DFT results

Task: estimate the r²SCAN result for PbHg(SCN)₄ (I222).
Answer: static dielectric constant 13.9

Task: estimate the r²SCAN result for NaNO₃ (Cc).
Answer: static dielectric constant 5.2
Measurements on NaNO3 (R-3c) find a static permittivity of 6.85 (at 166 kHz).

Q: What does r²SCAN give for LiHgS (I4/mmm)?
A: The static dielectric constant is 5.3.

Task: estimate the r²SCAN result for K₂NaZn₃P₃ (P6̄2m).
Answer: static dielectric constant 12.2

Q: What does r²SCAN+rVV10 give for Ra₄PtSe₃ (Pm3̄m)?
A: The static dielectric constant is 14.5.

Task: estimate the r²SCAN+rVV10 result for KAuSe (Pmma).
Answer: static dielectric constant 9.0

Task: estimate the GGA-PBEsol result for beta-B₂O₃ (Cmc2₁).
Answer: static dielectric constant 6.3
In experiments on B2O3 (amorphous), the static permittivity is 3.2 (trace sodium oxide impurity).

Q: What does r²SCAN give for Cs₂LuF₅ (Imm2)?
A: The static dielectric constant is 6.8.

Q: What does r²SCAN+rVV10 give for HfNF (R-3m)?
A: The static dielectric constant is 20.0.

Task: estimate the r²SCAN+rVV10 result for NaSrSb (Pnma).
Answer: static dielectric constant 14.8

Q: What does r²SCAN+rVV10 give for MgF₂ (C2/m)?
A: The static dielectric constant is 4.1.
Measurements on MgF2 (phase not stated) find a static permittivity of 5.5 (at radar frequencies).

Q: What does r²SCAN give for CdHfF₆ (R3̄)?
A: The static dielectric constant is 6.1.

Q: What does r²SCAN give for Na₂BeCl₄ (Pna2₁)?
A: The static dielectric constant is 7.1.

Task: estimate the r²SCAN+rVV10 result for HgC₂N₃ (P1̄).
Answer: static dielectric constant 8.3

Task: estimate the r²SCAN+rVV10 result for 3R β-CuSCN (R3m).
Answer: static dielectric constant 5.4

Q: What does r²SCAN+rVV10 give for TlBaSe₂ (I4̄2m)?
A: The static dielectric constant is 25.1.

Q: What does r²SCAN give for LiNbWO₆ (P4̄2₁m)?
A: The static dielectric constant is 236.1.

Q: What does GGA-PBEsol give for Au3TaTe4 (P-43m)?
A: The static dielectric constant is 11.7.

Task: estimate the r²SCAN+rVV10 result for spinel Y₂CdSe₄ (Fd3̄m).
Answer: static dielectric constant 13.5

Task: estimate the r²SCAN+D4 result for Zn₂(TeO₃)Cl₂ (Pccn).
Answer: static dielectric constant 7.8

Task: estimate the r²SCAN result for Ba[BO(OH)₂]₂ (C2/m).
Answer: static dielectric constant 7.6

Q: What does r²SCAN+rVV10 give for clinopyroxene ZnSiO₃ (C2/c)?
A: The static dielectric constant is 8.1.

Task: estimate the r²SCAN result for Al₂S₃ (R3̄c).
Answer: static dielectric constant 14.4

Task: estimate the r²SCAN+rVV10 result for NaBe₂F₅ (C2).
Answer: static dielectric constant 4.4

Task: estimate the r²SCAN result for CsClO₃ (R3m).
Answer: static dielectric constant 5.3

Q: What does HSE06 give for CsLu(CO₃)₂ (P4̄m2)?
A: The static dielectric constant is 7.1.

Task: estimate the r²SCAN result for Fr₂YAcS₄ (P3̄m1).
Answer: static dielectric constant 12.3

Task: estimate the r²SCAN+rVV10 result for Cd₂Sb₃I (C2/c).
Answer: static dielectric constant 16.4

Q: What does r²SCAN give for Li₂BeH₄ (I4̄)?
A: The static dielectric constant is 5.7.

Q: What does r²SCAN+rVV10 give for o-SiP?
A: The static dielectric constant is 9.3.

Task: estimate the r²SCAN result for Rb3(CO3)F (R-3c).
Answer: static dielectric constant 6.8

Q: What does r²SCAN give for layered antiperovskite Na₄OI₂?
A: The static dielectric constant is 7.1.